Calculated properties

Compound, Symmetry, Case, experiment, Functional, Remark, Result
Ag2 Br8 Ir1 Tl1, "P2/m, no. 10", -, -, r2SCAN+rVV10, -, calculated monolayer bandgap Eg 0.54 eV; calculated monolayer bandgap with SOC 0.61 eV
Sc3Cu4Ge4, Immm, "(121) surface, ending in Cu over Ge", -, r²SCAN, -, surface formation energy 1.3 J/m^2
bixbyite indium oxide, "Ia-3, no. 206", C(O) center, -, PBE0, at or just beyond a band edge in HSE06, transition level ε(2+/−) measured from the VBM 3.11 eV; transition level ε(2+/−) measured down from the CBM 0.19 eV
Ga1 La1 Pd1(001) slab, "Pnma, no. 62", terminated by Ga over Pd, -, r²SCAN, -, surface formation energy 1.2 J/m^2
Hf2ON2, I4/mmm, C on N's site, -, r2SCAN with HSE06 band edges, -, unpaired-electron count n_unp at a net charge of +2 3; unpaired-electron count n_unp at a net charge of +1 2; unpaired-electron count n_unp at a net charge of 0 1; unpaired-electron count n_unp at a net charge of -1 0.00
soda niter (sodium nitrate), -, "(0001) facet, terminated by a half layer of Na over NO3, from the bulk band edges", -, r²SCAN, -, ionisation energy 6.2 eV
C49 titanium disilicide, "Cmcm, no. 63", Se at infinite dilution, -, r²SCAN, it replaces Si; with a chemical potential of -0.05 eV for the replaced atom, ΔH_sol (elemental solute reference) 1.19 eV
ZnBe2S3, Fdd2, "(010) surface, ending in ZnBeS2 over S, from the bulk band edges", -, HSE, -, ionisation energy 6.8 eV
type-II clathrate Ge, Fd-3m, "(111) surface, ending in 6 Ge over 3 Ge", "Ge (phase not stated): surface energy 0.76 J/m² (single crystal, (111) face, 1209 K)", r²SCAN, -, surface formation energy 0.8 J/m^2
GeAsTe, Pnna, -, -, r2SCAN+rVV10, -, electron affinity of an isolated layer 3.72 eV; monolayer thickness excluding van der Waals radii 3.91 angstrom; bulk layer spacing d 6.42 angstrom; minimum interlayer atom–atom distance 3.74 angstrom
zinc-blende gallium arsenide, "F-43m, no. 216", C(i) center, -, r2SCAN with HSE06 band edges, -, transition level ε(+/0) measured from the VBM 0.36 eV; transition level ε(+/0) measured down from the CBM 0.99 eV
Cu1 Ga1 O1 S1, "P2_1/c, no. 14", "H(i) center, at the allowed chemical potentials that minimize its formation energy", -, r2SCAN with HSE06 band edges, -, formation energy for EF in the middle of the band gap 1.91 eV
(Gd0.75Ho0.25)2Ti2O7, "Fd-3m, no. 227", random-alloy phase, -, r²SCAN, "The cell didn't keep the structure that is given, since the atoms of one kind of site moved 0.09 Å together, so its values are those of a distorted form", mean atomic volume 12 Å³ per atom
zinc-blende magnesium selenide(100) slab, "F-43m, no. 216", "terminated by a half layer of Mg over Se, from the bulk band edges", -, HSE, -, EA 2.5 eV
Ag2 Ba2 Co1 O2 Se2(103) slab, "I4/mmm, no. 139", terminated by a half layer of OSe2 over BaAg, -, r²SCAN, -, out-of-plane displacement of outer oxygen atoms (positive away from the slab centre) -0.56 angstrom
CdGa4As4S, R3m, "Ga vacancy, site 3a at 0 0 0.6, in the growth that favours it most", -, r2SCAN with HSE06 band edges, further charges may be stable, formation energy E_f of the defect with charge -2 for a Fermi level at the top of the valence band 3.17 eV; formation energy E_f of the defect with charge -3 for a Fermi level at the top of the valence band 4.14 eV
barium digermanate, "Cmce, no. 64", "F(O) center, lattice site 8e (0.25, 0.25, 0.25), growth environment where the defect forms most readily", -, r2SCAN with HSE06 band edges, -, formation energy for EF in the middle of the band gap -0.39 eV
In2 S5 Zn2, "P6_3mc, no. 186", -, -, r2SCAN+rVV10, -, vacuum level difference between the two sides of the monolayer 3.65 eV; monolayer thickness excluding van der Waals radii 12.60 angstrom; relaxation strain of the exfoliated layer -0.4 %; bulk layer spacing d 15.16 angstrom; minimum interlayer atom–atom distance 3.32 angstrom
gold(III) oxide, "Fdd2, no. 43", "C(O) center, at (0.02, 0.33, 0.13) on the 16b Wyckoff position", -, r2SCAN with HSE06 band edges, further charges may be stable, ZPL (h⁺ capture at q = -1) 2.07 eV; reorganisation energy λ for hole capture by a centre of charge -1 0.21 eV; mean energy of the phonons coupled to hole capture by a centre of charge -1 59 meV; lower-bound Huang-Rhys factor for capture of a hole by the defect with charge -1 3.6; classical hole capture barrier (q = -1) 4.07 eV; emission peak energy for radiative hole capture in charge state -1 1.86 eV
B1 sodium bromide(210) slab, -, "terminated by NaBr over NaBr, from the bulk band edges", -, HSE, -, ionisation energy 7.1 eV
β-lanthanum disulfide(100) slab, -, "terminated by a half layer of S over a half layer of S, LaS, LaS and S, from the bulk band edges", -, r²SCAN, -, EA 4.5 eV
monoclinic dysprosium oxide, "C2/m, no. 12", "C(O) center, 2a (0, 0, 0)", -, r2SCAN with HSE06 band edges, -, emission bandwidth at 300 K for hole capture by a center of charge -1 0.57 eV
magnesite (magnesium carbonate), "R-3c, no. 167", "Li(i) center, at the allowed chemical potentials that minimize its formation energy", -, r2SCAN with HSE06 band edges, further charges may be stable, formation energy for EF in the middle of the band gap 2.08 eV
Ca9 Cd1 O10, "C2/m, no. 12", Cd(i) center, -, r2SCAN with HSE06 band edges, further charges may be stable, unpaired-electron count n_unp at a net charge of +2 0.00; unpaired-electron count n_unp at a net charge of +1 1; unpaired-electron count n_unp at a net charge of 0 0.00